First-principles data

With r2SCAN and r2SCAN+rVV10, we obtain for C3H9Cl3GaOP (space group Cc, monoclinic) an ion-clamped dielectric constant of 2.48, an ε0 − ε∞ of 1.19, a refraction index of 1.58, a Δn of 0.018, a sub-bandgap reflectance of 0.050 and an αe of 18.9 Å³ per formula unit.

Calculations on Pb2(CO3)F2 (space group Pbcn, orthorhombic) with r²SCAN yield an average phonon frequency of the Pb atoms of 75 cm⁻¹, an average phonon frequency of the C atoms of 974 cm⁻¹, an average phonon frequency of the O atoms of 458 cm⁻¹ and an average phonon frequency of the F atoms of 210 cm⁻¹.

With r2SCAN+U, we obtain for MnO2 (manganese(IV) oxide) (space group Fd-3m, cubic) a per-axis rms displacement of Mn atoms from equilibrium at 0 K of 0.035 Å and a per-axis rms displacement of O atoms from equilibrium at 0 K of 0.050 Å.

Calculations on Ho2Cu2In (space group P4/mbm, tetragonal) with r²SCAN yield an average second-order on-site IFC of Ho atoms of 92 N/m, an average second-order on-site IFC of Cu atoms of 71 N/m and an average second-order on-site IFC of In atoms of 65 N/m.